First-principles data

1. rhombohedral trizirconium tetranitride in R3̄m: r²SCAN with spin–orbit coupling SOC-induced valence-band spin splitting 0.00 meV, α (VB spin splitting) 0.00 eV Å, spin-orbit-induced spin splitting in the conduction band 0.00 meV, CB spin-splitting coefficient α 0.00 eV Å
2. tetragonal Zn₃CoY₄ in P4/mmm: DFT (r2SCAN) largest spin magnetic moment in an atom-centered sphere 1.55 μ_B
3. cubic ReSrF₆ in Fm3̄m: DFT (r2SCAN) absolute local spin moment on Re including SOC 1.45 μ_B
4. orthorhombic PaAuCsS₃ in Cmcm: r²SCAN+rVV10 shortest Au–S bond length 2.42 angstrom, shortest Pa–S bond length 2.75 angstrom, shortest Cs–S bond length 3.50 angstrom
5. monoclinic Tl₃Rb₂CsCl₆ in C2/m: r²SCAN+rVV10 calculated direct band gap 3.86 eV, calculated Eg (with SOC) 3.53 eV
6. rhombohedral Y₈CAs₃Te₄ in R3̄m: r²SCAN+rVV10 occupied As 4p band center relative to the Fermi level -3.21 eV, 5s orbital population per Te atom (occupied states) 1.6, occupied Te 5s band center relative to the Fermi level -12.26 eV, 5p orbital population per Te atom (occupied states) 4.6, occupied Te 5p band center relative to the Fermi level -3.87 eV
7. monoclinic Cr₅La₄SrO₁₅ in C2/m: r²SCAN+U density 6.57 g/cc
8. orthorhombic Ga₆Pd₅Ca₃ in Pmmn: DFT (r2SCAN) N_3d(EF) of Ca in states/(eV·Ca atom) 0.37, N_4d(EF) of Pd in states/(eV·Pd atom) 0.24, N_4s(EF) of Ga in states/(eV·Ga atom) 0.065, N_4p(EF) of Ga in states/(eV·Ga atom) 0.55
9. Cs6ZnCoO5 in Cm: r²SCAN+U+rVV10 shifted to the HSE06 gap refractive index n (λ → ∞) 1.89, electronic contribution to the dielectric constant 3.57, refractive index at 589 nm 1.96, long-wavelength birefringence 0.052, birefringence at a wavelength of 589 nm 0.072, constringence 16
10. GdMn12 in Imm2: DFT (r2SCAN) optical dielectric constant (real part, 633 nm) 2.2, absorptive part ε2 of the complex permittivity for 633 nm light 17
11. monoclinic Au₂Ag₃Pt₂ in C2/m: DFT (r2SCAN) average volume of platinum atoms by Bader partitioning 17.9 Å^3, average volume of silver atoms by Bader partitioning 15.0 Å^3, average volume of gold atoms by Bader partitioning 17.9 Å^3
12. monoclinic La₂Si₃O₉ in C2/m: DFT (r2SCAN) Pugh ratio (K/G) 2.03, longitudinal speed of sound 7.24 km s⁻¹, transverse wave speed cT 3.95 km s⁻¹, mean sound speed 4.41 km s⁻¹, Debye characteristic temperature 586 K, minimal lattice thermal conductivity (k_min) 1.7 W/m·K
13. LaInTe2 in Amm2: r²SCAN+rVV10 elastic tensor component C44 26.7 GPa, elastic tensor component C55 27.3 GPa, elastic tensor component C66 54.5 GPa
14. Pb2TeO6 in P-31c: DFT (r2SCAN) energy offset between the first and second valence bands 0.82 eV
15. orthorhombic SnLi₄O₄ in Cmcm: DFT (r2SCAN) hole effective mass along the c axis 2.9 m_e, effective mass of holes in the a direction 4.1 m_e, effective hole mass parallel to b 4.6 m_e
16. HfTe in P4/nmm: r²SCAN+rVV10 (remark: metallic, and in good metals electrons carry most of the heat) electronic part of the thermal conductivity (WF law, r2SCAN, 300 K) 8.5 W/m·K, Pugh ratio (K/G) 1.45, longitudinal speed of sound 3.18 km s⁻¹, transverse wave speed cT 1.91 km s⁻¹, mean sound speed 2.11 km s⁻¹, Debye characteristic temperature 215 K, minimal lattice thermal conductivity (k_min) 0.46 W/m·K
17. tetragonal PtRh₂Ru in P4/mmm, 99Ru Mössbauer spectrum: DFT (r2SCAN) isomeric shift of ruthenium referred to Ru metal 0.00 mm/s, electric quadrupole interaction parameter eQV_zz for ruthenium -0.13 mm/s, principal EFG component Vzz at the Ru site -1.73 ×10²¹ V/m², asymmetry parameter η of the Ru EFG tensor 0.00
18. TlAg2PdF8 in Cmmm: DFT (r2SCAN) net magnetization 0.00 Bohr magnetons per atom
19. orthorhombic Mg₃O₂H₂F₄ in Pnnm: DFT (r2SCAN) 2p orbital population per O atom (occupied states) 5.3, band center ε_2p − E_VBM of occupied O states -1.44 eV, 1s orbital population per H atom (occupied states) 0.3, band center ε_1s − E_VBM of occupied H states -4.50 eV, 2p orbital population per F atom (occupied states) 5.8, band center ε_2p − E_VBM of occupied F states -2.71 eV
20. orthorhombic Zn₅Cu₄Y₂ in Immm: DFT (r2SCAN) imaginary dielectric function ε2 (interband only) at 0.5 eV 107, imaginary dielectric function ε2 (interband only) at 0.75 eV 72, imaginary dielectric function ε2 (interband only) at 1 eV 41, imaginary dielectric function ε2 (interband only) at 1.25 eV 30, imaginary dielectric function ε2 (interband only) at 1.5 eV 27, imaginary dielectric function ε2 (interband only) at 2 eV 14
21. orthorhombic Ag₄YCa in Cmmm: DFT (r2SCAN) DOS(EF) 0.49 per eV per atom
22. triclinic V₂H₃P₄O₁₆ in P1: hybrid DFT (HSE06) calculated E_gap 2.26 eV
23. monoclinic Am₃Cr₄AcO₁₂ in Pm: r²SCAN+U average volume of chromium atoms by Bader partitioning 7.4 Å^3, average volume of actinium atoms by Bader partitioning 18.9 Å^3, average volume of americium atoms by Bader partitioning 16.8 Å^3, average volume of oxygen atoms by Bader partitioning 11.2 Å^3
24. tetragonal IrRh₆Co in P4/mmm: DFT (r2SCAN) (remark: metallic, and in good metals electrons carry most of the heat) Pugh ratio (K/G) 1.74, longitudinal speed of sound 6.04 km s⁻¹, transverse wave speed cT 3.45 km s⁻¹, mean sound speed 3.83 km s⁻¹, Debye characteristic temperature 479 K, minimal lattice thermal conductivity (k_min) 1.3 W/m·K